{"compound": "TiSi3C4", "space_group": "P-4m2, tetragonal", "method": "MS2", "remark": "doubtful", "mean electron effective mass [m_e]": 0.39}
{"compound": "Nb5Pd", "space_group": "Cmmm", "method": "DFT-LDA", "density of states within about 0.2 eV of the Fermi level [states/eV per atom]": 0.818}
{"compound": "MgZn3S2Te2", "space_group": "Pm", "method": "DFT (PBEsol)", "formation energy [eV/atom]": -0.64}
{"compound": "TaPbP", "space_group": "P4/nmm, tetragonal", "method": "rev-vdW-DF2", "density of states within about 0.2 eV of the Fermi level [states/eV per atom]": 0.458}
{"compound": "GaAlSb2", "space_group": "P2_1/m, monoclinic", "method": "r2SCAN meta-GGA", "density [g/cm³]": 4.774, "mean distance to the nearest neighbour [Å]": 2.593, "lattice constant a [Å]": 7.557, "lattice constant b [Å]": 4.372, "lattice constant c [Å]": 7.592, "β of the conventional cell [°]": 109.3}
{"compound": "rock-salt TiN", "space_group": "Fm-3m", "system": "+1.2% shear strain between [001] and [110]", "method": "GFN1-xTB (tight binding)", "energy relative to the unstrained cell [meV/atom]": 0.421, "shear stress [GPa]": 1.219}
{"compound": "Y2LiSb4", "space_group": "P-4m2, tetragonal", "system": "on the lattice of Y2ZnSb4", "method": "DFT (PBEsol)", "resistivity from phonons at 300 K (in the basal plane) [μΩ cm]": 16.68, "resistivity from phonons at 300 K (along c) [μΩ cm]": 98.86, "electron-phonon coupling constant λ": 0.449, "electrons' mean free path at 300 K [nm]": 8.173}
{"compound": "Pd3Zn", "space_group": "I4/mmm, tetragonal", "method": "r2SCAN-L", "volume [Å³/atom]": 14.9}
{"compound": "TaCoGe", "space_group": "P4/nmm, tetragonal", "system": "+1.5% uniaxial strain along [001], other dimensions held", "method": "DFT (PBEsol)", "lowest optical phonon at the zone centre (negative if imaginary) [cm⁻¹]": 90.92}
{"compound": "HfO2", "space_group": "Pca21", "system": "+3.6% shear strain between [100] and [010]", "method": "r2SCAN meta-GGA", "static dielectric constant": 22.0, "measured": "HfO2 (orthorhombic ferroelectric, Pca21): static permittivity = 30 (approximate value, polycrystalline film)"}
{"compound": "Zn5S3Te2", "space_group": "R3m, rhombohedral", "method": "HSE06 hybrid DFT", "theoretical band gap [eV]": 1.19}
{"compound": "Al4CSO3", "space_group": "Cmc2_1, orthorhombic", "method": "evGW0@r2SCAN", "theoretical band gap [eV]": 6.06}